Relaxed structures from a DFT study of interstitial H near the interface of HfO2 on GaN(0001)

They can include metastable forms and reference structures, such as a clean host or a free molecule. Learned potentials proposed many of the starting structures, and made any amorphous part.

A periodic cell (Ga150H9Hf72N150O146, charge +1), relaxed in HSE06:
527
Lattice="11.037 11.47 0 -11.92 11.47 0 0.3635 -0.1144 23.3649" pbc="T T T"
N -2.528 2.632 0.101
N 2.564 4.006 0.129
N -1.229 7.907 0.081
N -10.476 10.284 0.119
N 0.993 10.297 0.094
N -5.203 11.928 0.076
N 6.284 11.915 0.081
N 0.173 13.159 0.143
N -2.97 14.15 0.077
N -6.155 14.902 0.094
N 5.337 14.899 0.101
N -1.649 19.365 0.092
N 0.578 1.648 0.206
N -0.501 4.748 0.153
N -6.588 6.438 0.15
N 4.877 6.421 0.159
N 1.824 7.049 0.15
N -4.463 8.672 0.211
N 7.005 8.656 0.2
N -7.297 9.393 0.224
N 4.159 9.37 0.212
N 2.16 15.505 0.202
N -3.468 5.664 0.274
N -2.135 10.987 0.302
N 9.34 10.962 0.317
N 3.222 12.495 0.326
N -0.842 16.317 0.328
N -3.898 17.141 0.28
N 1.456 18.561 0.258
N -8.247 12.489 0.382
Ga 0.547 8.464 0.694
Ga -2.646 9.124 0.716
Ga 2.799 10.637 0.75
Ga 0.124 19.937 0.728
Ga -3.087 20.579 0.706
Ga -0.747 2.946 0.842
Ga -3.929 3.82 0.794
Ga 4.359 4.607 0.753
Ga 1.254 5.284 0.819
Ga -1.643 6.139 0.819
Ga 5.844 10.1 0.84
Ga -8.67 10.636 0.779
Ga 8.048 12.345 0.795
Ga -3.436 12.369 0.765
Ga -1.184 14.424 0.786
Ga -4.39 15.303 0.803
Ga 3.964 16.09 0.766
Ga 3.532 7.637 0.91
Ga -5.628 10.11 0.851
Ga -0.32 11.46 0.949
Ga -6.526 13.142 0.876
Ga 4.955 13.137 0.854
Ga -9.669 13.703 0.928
Ga 1.838 13.727 0.936
Ga -2.112 17.668 0.88
Ga -4.829 6.896 0.958
Ga 6.63 6.89 0.96
Ga -7.87 7.688 0.96
Ga -11.803 11.436 0.981
Ga 0.968 16.82 0.971
N 4.442 4.605 2.74
N 0.515 8.43 2.698
N -2.585 9.177 2.715
N 2.735 10.703 2.742
N -3.441 12.277 2.733
N 0.079 19.895 2.733
N -3.03 20.632 2.715
N -0.799 3.033 2.806
N -3.896 3.844 2.764
N 1.356 5.347 2.775
N -1.696 6.134 2.776
N 3.573 7.652 2.829
N -5.638 10.013 2.804
N 5.828 10.001 2.791
N -8.74 10.698 2.771
N -0.365 11.468 2.849
N 8.031 12.258 2.755
N -6.532 13.044 2.806
N 4.941 13.04 2.79
N -1.23 14.525 2.76
N -4.343 15.321 2.763
N 4.021 16.084 2.759
N -2.138 17.605 2.809
N -4.8 6.891 2.859
N 6.668 6.884 2.858
N -7.875 7.667 2.875
N -11.847 11.446 2.881
N -9.645 13.758 2.855
N 1.842 13.762 2.858
N 0.949 16.832 2.879
Ga -2.572 2.561 3.419
Ga 2.694 4.09 3.421
Ga -0.396 4.832 3.421
Ga -3.449 5.618 3.436
Ga 4.887 6.366 3.437
Ga 1.79 7.137 3.404
Ga -1.251 7.928 3.377
Ga -4.334 8.702 3.416
Ga 7.138 8.696 3.411
Ga 4.058 9.449 3.4
Ga -7.403 9.466 3.435
Ga -10.491 10.176 3.437
Ga 0.982 10.179 3.407
Ga 9.316 10.938 3.41
Ga -2.158 10.953 3.394
Ga -5.194 11.781 3.428
Ga 6.273 11.769 3.423
Ga -8.302 12.479 3.418
Ga 3.18 12.472 3.415
Ga -3.005 14.043 3.403
Ga -6.123 14.835 3.407
Ga 5.368 14.829 3.406
Ga -0.827 16.307 3.446
Ga -3.901 17.09 3.449
Ga -1.688 19.405 3.405
Ga 0.506 1.776 3.473
Ga -6.568 6.371 3.464
Ga 0.067 13.261 3.461
Ga 2.289 15.553 3.459
Ga 1.378 18.637 3.456
N -1.261 7.909 5.349
N 0.501 1.781 5.41
N -2.575 2.546 5.379
N 2.708 4.087 5.375
N -0.387 4.839 5.382
N -3.461 5.614 5.386
N -6.556 6.378 5.403
N 4.914 6.376 5.379
N 1.812 7.134 5.364
N -4.339 8.673 5.372
N 7.137 8.669 5.366
N -7.42 9.435 5.385
N 4.049 9.426 5.356
N -10.519 10.184 5.39
N 0.955 10.184 5.364
N 9.33 10.945 5.365
N -2.146 10.952 5.351
N -5.207 11.735 5.37
N 6.265 11.728 5.365
N -8.31 12.482 5.367
N 3.168 12.478 5.362
N 0.059 13.258 5.399
N -3.01 14.022 5.366
N -6.109 14.802 5.357
N 5.372 14.797 5.359
N 2.278 15.552 5.402
N -0.824 16.31 5.398
N -3.903 17.085 5.392
N 1.383 18.614 5.405
N -1.698 19.379 5.369
Ga 2.28 2.288 5.987
Ga -0.817 3.062 6.037
Ga -3.896 3.825 6.002
Ga 4.478 4.593 5.996
Ga 1.376 5.353 6.012
Ga -1.695 6.129 6.014
Ga -4.787 6.896 6.021
Ga 6.68 6.893 6.011
Ga 3.582 7.649 5.995
Ga -7.882 7.657 6.024
Ga 0.494 8.405 6.009
Ga -2.58 9.176 6.019
Ga 8.893 9.172 6.027
Ga -5.656 9.947 6.011
Ga 5.811 9.939 5.995
Ga -8.75 10.699 6.01
Ga 2.724 10.691 5.991
Ga -0.381 11.459 5.99
Ga 11.096 11.457 6.002
Ga -3.448 12.232 6.01
Ga 8.025 12.226 6.012
Ga -6.54 13.002 5.976
Ga 4.939 12.999 5.973
Ga 1.84 13.753 5.991
Ga -1.256 14.532 6.044
Ga -4.339 15.293 5.999
Ga 4.05 16.063 6.012
Ga 0.944 16.825 6.026
Ga -2.137 17.599 6.025
Ga 0.056 19.88 6.037
N 2.279 2.28 7.93
N 4.49 4.583 7.936
N 5.803 9.92 7.944
N 2.716 10.684 7.937
N -0.384 11.465 7.944
N -6.533 12.976 7.914
N 4.946 12.975 7.91
N 1.839 13.746 7.933
N -4.331 15.279 7.948
N 4.054 16.054 7.949
N -0.809 3.058 8.01
N 1.378 5.344 7.976
N -1.703 6.116 7.976
N -4.797 6.889 7.979
N 6.676 6.886 7.969
N 3.578 7.636 7.955
N 0.484 8.394 7.967
N -2.585 9.171 7.979
N 8.891 9.168 7.983
N -5.669 9.925 7.959
N -8.759 10.689 7.954
N 11.095 11.466 7.954
N -3.45 12.207 7.964
N 8.027 12.205 7.965
N -1.249 14.527 8.013
N 7.147 15.281 7.953
N 0.941 16.815 7.989
N -2.143 17.585 7.984
N 3.144 19.111 7.981
N 0.044 19.866 7.99
Ga 2.727 4.059 8.541
Ga -8.3 12.484 8.539
Ga 3.181 12.476 8.528
Ga -6.111 14.756 8.532
Ga 5.37 14.754 8.537
Ga 2.291 15.527 8.546
Ga 0.532 1.762 8.596
Ga -0.388 4.858 8.637
Ga -3.474 5.606 8.59
Ga 4.904 6.367 8.59
Ga 1.817 7.132 8.597
Ga -1.284 7.894 8.641
Ga -4.349 8.675 8.644
Ga 7.125 8.671 8.633
Ga -7.429 9.425 8.605
Ga 4.045 9.416 8.586
Ga 0.939 10.19 8.553
Ga -2.126 10.941 8.636
Ga 9.354 10.939 8.638
Ga -5.225 11.699 8.59
Ga 6.253 11.692 8.578
Ga 0.091 13.228 8.595
Ga -3.028 13.984 8.586
Ga 8.45 13.984 8.584
Ga -0.825 16.327 8.644
Ga -3.919 17.074 8.584
Ga 4.471 17.838 8.606
Ga 1.381 18.603 8.614
Ga 0.5 21.667 8.568
Ga -1.726 19.364 8.65
N 3.204 12.472 10.45
N 2.76 4.039 10.476
N -3.502 5.588 10.539
N 4.028 9.412 10.541
N 0.932 10.192 10.487
N -5.222 11.674 10.536
N 6.26 11.665 10.521
N -8.282 12.485 10.461
N -6.106 14.729 10.455
N 5.373 14.725 10.461
N 2.323 15.503 10.481
N -3.946 17.056 10.532
N 0.492 21.67 10.499
N 0.561 1.767 10.571
N -0.381 4.857 10.648
N 4.875 6.358 10.555
N 1.793 7.117 10.579
N -1.294 7.882 10.6
N -4.366 8.678 10.6
N 7.113 8.675 10.586
N -7.448 9.422 10.56
N -2.105 10.938 10.601
N 9.377 10.936 10.601
N 0.121 13.231 10.57
N -3.031 13.952 10.557
N 8.447 13.953 10.557
N 4.438 17.827 10.57
N 1.356 18.588 10.595
N -1.736 19.352 10.607
N -0.818 16.325 10.654
Ga 2.364 2.272 11.125
Ga -0.81 3.029 11.072
Ga 4.522 4.531 11.105
Ga 1.46 5.279 11.117
Ga 6.663 6.891 11.14
Ga 0.466 8.444 11.112
Ga -8.774 10.724 11.078
Ga 2.703 10.712 11.06
Ga 4.958 12.957 11.14
Ga 1.932 13.73 11.11
Ga -1.251 14.496 11.068
Ga -4.373 15.253 11.053
Ga 7.105 15.255 11.056
Ga 4.083 15.998 11.12
Ga 1.027 16.746 11.127
Ga 0.025 19.921 11.115
Ga -4.811 6.892 11.156
Ga 3.557 7.654 11.181
Ga -0.343 11.44 11.24
Ga 11.135 11.45 11.248
Ga -3.483 12.138 11.175
Ga 7.998 12.136 11.162
Ga -6.528 12.968 11.153
Ga 3.124 19.128 11.192
Ga -1.78 6.124 11.296
Ga -2.6 9.161 11.341
Ga 8.874 9.161 11.338
Ga -5.709 9.944 11.282
Ga 5.768 9.936 11.259
Ga -2.224 17.591 11.292
O 2.494 10.995 12.847
O -0.894 2.781 12.923
O 2.034 5.25 12.935
H -2.612 9.253 12.896
H 8.84 9.255 12.895
O -8.993 11.03 12.859
O 4.946 12.715 12.939
O -1.334 14.236 12.918
O -4.414 15.126 12.923
O 7.064 15.134 12.925
O -7.135 15.683 12.932
O 4.355 15.678 12.945
O 1.627 16.725 12.935
O 2.483 2.399 13.023
O -5.074 6.861 12.999
O 6.389 6.869 12.981
O 0.627 8.599 12.989
O -6.574 12.753 12.951
O 2.069 13.808 12.999
O 0.189 20.089 12.985
O 0.322 0.068 13.123
O -2.219 6.234 13.072
O 3.372 7.842 13.068
O -5.837 9.916 13.146
O 5.639 9.903 13.12
O -0.105 11.51 13.117
O -3.628 12.062 13.105
O 7.861 12.06 13.089
O -2.684 17.697 13.06
O 2.952 19.32 13.078
Hf 1.513 7.011 13.892
Hf 0.251 13.364 13.94
Hf -3.112 13.919 13.906
Hf 8.363 13.917 13.891
Hf 1.09 18.502 13.877
Hf 0.677 1.909 13.981
Hf -5.054 5.071 14.104
Hf 3.5 12.248 14.12
Hf -5.506 16.543 14.075
Hf -6.34 8.017 14.186
Hf 5.115 8.002 14.171
Hf -8.005 12.28 14.157
Hf 3.314 4.309 14.312
Hf -10.259 10.185 14.326
Hf 1.229 10.162 14.319
Hf 2.899 15.799 14.331
O 4.683 6.007 14.608
Hf 6.878 11.034 14.601
Hf -4.592 11.056 14.646
O 4.257 17.481 14.626
O -0.058 5.961 14.694
O -0.494 17.436 14.655
O -2.515 4.072 15.05
Hf -2.068 6.166 15.007
O -4.644 8.976 14.973
O 6.788 8.97 14.976
Hf -2.506 17.639 14.993
O -8.399 10.432 15.15
O 3.085 10.417 15.139
O 1.033 14.857 15.118
O -2.951 15.543 15.054
O 1.454 3.385 15.206
O -10.042 12.27 15.152
O 1.441 12.268 15.161
O -1.039 1.8 15.356
O 2.393 5.865 15.421
O -1.441 13.277 15.353
O 3.57 13.942 15.401
O -7.962 13.986 15.441
O 1.963 17.364 15.402
O 1.441 8.253 15.472
O -6.358 11.849 15.536
O 5.137 11.802 15.534
O -4.158 13.162 15.541
O 7.291 13.163 15.517
O 0.993 19.743 15.454
O -4.062 6.256 15.585
O -4.505 17.753 15.568
O -0.128 10.152 15.803
O -5.906 15.531 15.764
O 5.545 15.53 15.803
O -0.594 21.623 15.796
O -2.907 10.71 15.88
O 8.519 10.681 15.871
O -7.2 8.347 16.101
O 4.27 8.329 16.109
O -1.789 7.925 16.215
O -2.241 19.381 16.233
Hf 0.665 4.919 16.337
Hf 0.244 16.368 16.272
Hf -3.633 8.836 16.659
Hf 7.806 8.788 16.657
Hf -1.184 11.646 16.668
Hf 10.24 11.61 16.672
Hf 5.587 13.649 16.689
Hf -5.937 13.666 16.701
Hf 4.19 10.328 16.833
Hf -7.299 10.354 16.836
O -1.972 16.733 16.828
Hf -2.134 3.109 16.893
O -1.522 5.247 16.857
Hf 2.119 13.592 16.904
Hf -2.595 14.57 16.913
Hf 2.956 7.077 16.997
Hf -9.423 13.639 17.006
Hf 2.538 18.537 17.004
O 6.228 10.116 17.146
O -5.243 10.164 17.096
Hf -0.421 20.017 17.146
Hf -0.004 8.564 17.16
O 2.009 15.68 17.234
O 4.599 5.786 17.303
O 4.154 17.281 17.348
O 2.371 4.295 17.381
Hf -4.861 5.428 17.442
Hf -5.298 16.896 17.396
O 0.324 18.007 17.424
O 0.814 1.189 17.548
O 0.727 6.579 17.494
O -0.15 3.59 17.637
O 0.447 12.723 17.62
O -4.422 14.9 17.588
O 7.074 14.889 17.583
O -0.596 15.092 17.6
O -8.405 11.937 17.686
O 3.103 11.898 17.683
O -4.575 7.481 17.9
O 6.829 7.461 17.899
O 2.064 8.863 17.86
O 1.613 20.306 17.859
O -2.112 12.873 18.019
O 9.339 12.882 18.031
O -7.54 14.253 18.082
O -0.83 10.189 18.186
O 3.857 14.168 18.165
O -1.305 21.619 18.174
O -5.853 12.356 18.355
O 5.699 12.361 18.352
O -3.281 9.569 18.65
O 8.189 9.484 18.672
Hf 3.771 4.671 18.805
O -3.12 5.746 18.84
O -7.054 9.751 18.805
Hf 3.263 16.097 18.834
Hf -1.579 17.064 18.787
O -3.527 17.284 18.8
Hf -1.153 5.576 18.861
O 4.416 9.846 18.857
O 3.059 6.682 19.073
O -1.093 7.606 19.105
Hf -5.125 10.528 19.13
O 2.534 18.085 19.099
O -1.268 19.037 19.118
Hf 0.016 2.22 19.2
Hf 6.399 10.519 19.155
Hf -0.389 13.799 19.205
O 5.333 16.216 19.247
O -6.096 16.271 19.243
O 2.116 2.685 19.371
O 1.464 14.737 19.496
O -2.003 15.129 19.527
Hf 3.927 12.477 19.606
Hf -7.677 12.561 19.608
O -1.438 3.691 19.664
Hf -3.566 7.573 19.708
Hf -8.627 8.851 19.71
Hf 2.866 8.865 19.706
Hf -4.123 19.007 19.745
Hf 9.661 10.385 19.94
Hf -1.836 10.5 19.921
O -0.085 0.502 20.313
O -9.137 10.679 20.294
O -0.511 12.076 20.312
O -5.015 8.906 20.43
O 2.411 10.668 20.385
O -3.605 11.617 20.407
O 7.944 11.563 20.418
O 6.402 8.886 20.459
O -6.275 11.453 20.709
O 5.318 11.46 20.745
O -6.503 13.914 20.724
O 5.097 13.892 20.739
O 1.351 5.065 20.791
O 1.342 7.859 20.836
O -2.847 20.071 20.93
O 3.881 4.674 20.968
O -2.433 8.764 20.975
O 3.383 16.143 20.997
O 1.003 19.374 20.958
O -1.433 5.894 21.071
O -7.423 7.929 21.111
O 3.984 7.875 21.14
O 2.413 12.993 21.137
Hf 5.688 15.807 21.145
O -1.905 17.274 21.067
O -4.614 6.436 21.172
O -0.293 9.864 21.171
O -4.125 14.754 21.197
Hf -5.898 15.831 21.157
O -5.104 17.874 21.205
O -0.754 21.244 21.223
O 0.14 2.807 21.299
Hf -0.654 7.828 21.273
O -0.423 14.411 21.329
O 7.473 14.839 21.274
Hf -1.009 19.2 21.259
O -9.022 12.882 21.356
O 0.787 16.726 21.363
Hf 2.076 3.282 21.483
Hf 2.608 6.404 21.453
Hf -4.927 12.725 21.454
Hf 6.687 12.758 21.476
Hf 1.581 14.837 21.544
Hf -2.197 15.316 21.517
Hf -10.469 11.335 21.582
Hf 1.022 11.389 21.56
Hf 2.298 17.915 21.594
Hf -1.505 3.916 21.689
Hf -5.665 8.03 22.066
Hf 5.738 8.017 22.108
H -3.226 5.775 22.648
H -1.683 10.866 22.657
H 9.798 10.873 22.672
H -7.964 12.474 22.731
H 3.54 12.495 22.677
H -0.219 16.419 22.715
H -3.641 17.281 22.66
